First-principles data

## Na7Al3O8 [P-1, triclinic]
HSE results
calculated direct band gap: 4.54 eV
calculated energy gap including spin-orbit interaction: 4.51 eV

## Ti5Ta5P6 [Amm2, orthorhombic]
r²SCAN results
mean net atomic charge of Ti from Bader analysis: 1.19 e
mean net atomic charge of Ta from Bader analysis: 0.93 e
mean net atomic charge of P from Bader analysis: -1.76 e

## NdMnSbO [P4/nmm]
r²SCAN results
avg. spin mag. moment per Mn (own + induced): 4.51 μB

## Rb2LiVCl6 [C2/m]
r²SCAN+U results
effective hole mass along a direction 12° from the a axis: 7.0 m_e
hole effective mass along the b axis: 8.4 m_e
hole effective mass at 12° from the normal to the ab plane: 15 m_e

## La2Ga3Si [Pmm2, orthorhombic]
r²SCAN results
Ga 4p electron count per atom (filled states): 2.2
centroid of the occupied Ga 4p PDOS (E_F = 0): -2.72 eV
Si 3p electron count per atom (filled states): 2.8
centroid of the occupied Si 3p PDOS (E_F = 0): -3.02 eV

## NiRh4Ga3 [R-3m, rhombohedral]
r²SCAN results
orbital-resolved DOS at E_F for Ni 3d (eV⁻¹ per Ni atom): 1.56
orbital-resolved DOS at E_F for Rh 4d (eV⁻¹ per Rh atom): 0.51
orbital-resolved DOS at E_F for Ga 4s (eV⁻¹ per Ga atom): 0.013
orbital-resolved DOS at E_F for Ga 4p (eV⁻¹ per Ga atom): 0.079

## ScTiSnC [P-3m1]
r²SCAN results
atomic volume: 16 A^3/atom

## Rb2AuI [R-3m, rhombohedral]
r²SCAN+rVV10 results
splitting of the top two valence bands: 0.49 eV

## Ba(SH)2 [P-3m1]
HSE results
calculated direct band gap: 4.66 eV
calculated energy gap including spin-orbit interaction: 4.22 eV

## YSnOSe2 [P4/nmm, tetragonal]
r²SCAN+rVV10 results
fraction of daylight transmitted by a 10-nm-thick film: 77 %
bandwidth of hyperbolic dispersion: 1.23 eV
interband ε_2 averaged over 800–2500 nm: 0.33

## C13H11FeNO [P-1, triclinic]
r²SCAN+rVV10 results
mean Bader basin volume V_Bader of N: 23.3 Å3
mean Bader basin volume V_Bader of H: 6.0 Å3
mean Bader basin volume V_Bader of Fe: 10.1 Å3
mean Bader basin volume V_Bader of C: 10.0 Å3
mean Bader basin volume V_Bader of O: 18.4 Å3

## Sr3Ir7Ga2 [R-3m, rhombohedral]
r²SCAN results
Ga-site V_zz: -11.4 ×10²¹ V/m²
EFG asymmetry (Ga): 0.00
absolute value of the nuclear quadrupole coupling constant of gallium: 47.2 MHz
highest NQR transition frequency for Ga: 23.6 MHz

## Pu2RuAg [P4/mmm]
r²SCAN results
unscreened free-electron (Drude) plasma energy: 3.06 eV
minimum Drude plasma frequency over polarization directions: 2.74 eV
lowest plasmon frequency: 11.59 eV
solar absorptance of an opaque sample: 41 %
fraction of daylight transmitted by a 10-nm-thick film: 19 %
bandwidth of hyperbolic dispersion: 0.00 eV

## Rh2CuSn [P4/mmm, tetragonal]
r²SCAN results
Fermi-level density of states g(E_F) in the presence of SOC: 0.48 per eV per atom

## Ba2MnS3F2 [Pnma, orthorhombic]
r²SCAN results
shear modulus μ: 12.1 GPa
E-modulus: 33.3 GPa
Poisson's ratio (μ): 0.37
calculated density: 4.24 g/cm³
bulk modulus: 42.0 GPa
A^U: 3.2

## CaY2Cu [P4/mmm]
r²SCAN results
formation energy: 0.0 eV/atom